compound & symmetry & case & method & remark & ΔH$_f$ [eV per atom] \\
\hline
Ag$_2$Pt intermetallic & P-3m1, no. 164 & - & hybrid DFT (HSE06) & doubtful: it includes the strain energy of another functional's geometry & -0.07 \\
potassium indium antimonide (KInSb) & C2/m, no. 12 & - & hybrid DFT (HSE06) & - & -0.44 \\
VMoMnGe & F-43m & - & RPA@PBEsol & not the ground state; doubtful: it includes the strain energy of another functional's geometry & -0.11 \\
Pd$_2$Pb$_2$SeS & Pc, no. 7 & 2:2 superlattice & MACE-MPA-0 (machine-learned potential) & doubtful: it relaxed to a cell whose proportions differ from the given one's by over 8% & -0.32 \\